Computed values

Q: What does vdW-DF-C09 give for willemite-II Si₃N₄ (space group I4̄3d, No. 220)?
A: The computed electronic band gap is 3.89 eV.
As measured, Si3N4 (amorphous) has a band gap of 5.0 eV (298 K).

Q: What does DFT-r2SCAN give for cubic perovskite NiKF₃ (remark: not the ground state)?
A: The frequency of the lowest Γ-point optical mode (negative values denote imaginary frequencies) is 139.6 cm-1.

Task: estimate the DFT-PBE result for NiFe₂ (space group I4/mmm, No. 139) (-1.6% equibiaxial strain in (001)).
Answer: perpendicular strain ε⊥ along the (001) normal 1.446 %

Q: What does BLYP give for HfTi6C7 (space group R-3m) (at 12 GPa)?
A: The mean density of states in a window of roughly ±0.4 eV centred on EF is 0.155 states/eV per atom.

Task: estimate the optB86b-vdW result for NbW₃S₄Te₄ (space group Pm, No. 6) (+2.4% equibiaxial strain in (010)).
Answer: mean density of states in a window of roughly ±0.4 eV centred on EF 0.352 states/eV per atom

Task: estimate the DFT-PBE result for TaCr5N6 (space group P-6m2) (+3% biaxial strain in the (0001) plane).
Answer: mean atomic volume 9.0 Å³ per atom

Task: estimate the DFT-PBE result for a two-dimensional crystal of In₂Hg₂O₅.
Answer: ionization potential 7.36 eV

Task: estimate the DFT-PBE result for ZnCd₄S₅ (space group Imm2, No. 44).
Answer: crystal density 4.533 g/cm^3, average nearest-neighbor distance 2.483 Å, lattice parameter along the a axis 4.108 Å, cell length b 20.64 Å, lattice parameter c 5.836 Å and average of the 4 shortest interatomic distances from the S site 2.526 Å

Task: estimate the DFT-PBEsol result for a two-dimensional crystal of MoO₃.
Answer: EA 6.82 eV

Q: What does DFT (LDA) give for ZrHfPbBaO₆ (space group I4̄, No. 82)?
A: The computed electronic band gap is 3.23 eV.

Q: What does DFT-PBEsol give for B2 NiAl (space group Pm-3m) (-1% uniaxial strain along [110])?
A: The computed electronic band gap is 0.00 eV.
Measurements on unstrained NiAl (CsCl structure, Pm-3m) find a band gap of 0 eV (metallic, no gap).

Q: What does SevenNet-l3i5+D3(BJ) (machine-learned potential) give for Ga₄TeSe₃ (space group P3m1, No. 156) ([112̄0] axis strained uniaxially by +1.2%)?
A: The frequency of the lowest Γ-point optical mode (negative values denote imaginary frequencies) is 14.81 cm-1.

Task: estimate the DFT-r2SCAN result for AlIn₅Sb₆ (space group P3m1, No. 156).
Answer: ΔHf -0.24 eV per atom

Q: What does DFT-PBEsol give for NiRu (space group P4/mmm) (on the lattice of NiFe) (remark: without LO-TO splitting)?
A: The highest phonon wavenumber at q = 0 (without LO–TO splitting) is 316 cm-1.

Task: estimate the r2SCAN+rVV10 result for 1T-ZrSe₂ (remark: doubtful: it includes the strain energy of another functional's geometry).
Answer: total energy with respect to the P21/c structure -90.67 meV per atom

Q: What does DFT-PBEsol give for HfSnO4 (space group Cmmm) (+2.4% uniaxial strain along [100], other dimensions held)?
A: The computed electronic band gap is 2.07 eV.

Task: estimate the DFT-r2SCAN result for GeSiC (space group P3m1, No. 156).
Answer: mean atomic volume 16.1 Å³ per atom

Task: estimate the PET-MAD-S 1.6 (machine-learned potential) result for In₃AsSb₂ (space group I4̄m2, No. 119) (+2.25% equibiaxial strain in (001)).
Answer: frequency of the lowest Γ-point optical mode (negative values denote imaginary frequencies) 43.52 cm-1

Task: estimate the DFT-PBE result for PtVCa (space group Pbcm, No. 57).
Answer: lattice parameter along the a axis 5.898 Å, cell length b 8.195 Å and lattice parameter c 5.172 Å

Q: What does rev-vdW-DF2 give for Ru₂Cl₃Br₃ (space group Amm2, No. 38) ([100] axis strained uniaxially by +1%)?
A: The mean atomic volume is 24.3 Å³ per atom.

Task: estimate the PBE+D3(BJ) result for PbSrAsI (space group Pmm2, No. 25).
Answer: ΔHf -0.69 eV per atom

Task: estimate the DFT-PBE result for Pt₂GeSi (space group Pmma, No. 51) (-1.5% equibiaxial strain in (001)).
Answer: longest Ge bond length in the first coordination shell 2.593 Å and perpendicular strain ε⊥ along the (001) normal 1.222 %

Q: What does AM05 give for SnSi₇C₈ (space group P3m1, No. 156) (remark: doubtful: it includes the strain energy of another functional's geometry)?
A: The ΔHf is -0.05 eV per atom.

Task: estimate the DFT-r2SCAN result for Nb₂Ta₂AsP₃ (space group Pmm2, No. 25) ([100] axis strained uniaxially by +2.4%).
Answer: mean atomic volume 16.4 Å³ per atom